First-principles data

Within DFT (PBEsol), ordered ZnS<sub>0.75</sub>Se<sub>0.25</sub> (P-4m2) (at 16 GPa) is found to have a lowest optical-branch frequency at the BZ center (negative for an imaginary mode) of 41.24 cm^-1, an orientationally averaged electronic relative permittivity ε<sub>r</sub>,∞ of 6.424, a static refractive index n(0) averaged over directions of 2.535 and a refractive index difference n<sub>e</sub> − n<sub>o</sub> of -0.004.
Within HSE06 hybrid DFT, hcp lutetium (+2% biaxial strain in the (11-20) plane) (remark: without LO-TO splitting) is found to have a highest optical phonon frequency at Γ of 115 cm^-1.
CsIrS2 (P63/mmc, no. 194) was studied in DFT-LDA, where its computed direct gap E<sub>g</sub>,dir equals 1.177 eV.
Nb<sub>2</sub>WTiSi<sub>4</sub> (Pmm2) was studied in MACE-MPA-0 (machine-learned potential) (remark: doubtful: it relaxed to a cell whose proportions differ from the given one's by over 8%), where its average volume per atom equals 15.4 A^3/atom.
Ni<sub>2</sub>As (P4/nmm) was studied in PET-OMat-S (machine-learned potential), where its average volume per atom equals 12.7 A^3/atom.
FrPtF<sub>6</sub> (R-3m) (+2% biaxial strain in the (0001) plane) was studied in SCAN, where its near-Fermi-level density of states (DOS, window half-width ≈ 0.2 eV) equals 1.707 states/eV per atom.
Within r2SCAN meta-GGA, Na<sub>2</sub>Ge<sub>2</sub>O<sub>5</sub> (sodium digermanate) (C2/m) is found to have a density of 3.847 g/cm³, an average nearest-neighbor distance ⟨d<sub>NN</sub>⟩ of 1.877 Å, a lattice parameter along the a axis of 10.72 Å, a cell length b of 3.631 Å, a lattice parameter c of 6.063 Å and a lattice angle β of the conventional cell of 97.01 degrees.
Within r2SCAN meta-GGA, InAl<sub>5</sub>Sb<sub>6</sub> (C222) is found to have a lowest optical-branch frequency at the BZ center (negative for an imaginary mode) of 53.89 cm^-1, a lattice thermal conductivity at room temperature, averaged over x, y and z of 22.80 W/m·K and an isotropic average of the lattice thermal conductivity tensor at room temperature in the absence of isotopic disorder of 23.17 W/m·K.